First-principles data

diffusion Monte Carlo on cohesion (with LDA's fixed nodes) predicts that cubic antiperovskite Ca3SbN has a cohesive energy by diffusion Monte Carlo of 3.84 eV per atom. diffusion Monte Carlo on cohesion (with LDA's fixed nodes) predicts that tetragonal AlSi2P (space group I-42d) has a cohesive energy by diffusion Monte Carlo of 4.04 eV per atom. diffusion Monte Carlo on cohesion (with LDA's fixed nodes) gives rhombohedral Ba2AsCl (space group R-3m) a cohesive energy by diffusion Monte Carlo of 4.02 eV per atom. diffusion Monte Carlo on cohesion (with LDA's fixed nodes) predicts that tetragonal Sr2Ca2Sb2O (space group I4/mmm) has a cohesive energy by diffusion Monte Carlo of 4.00 eV per atom.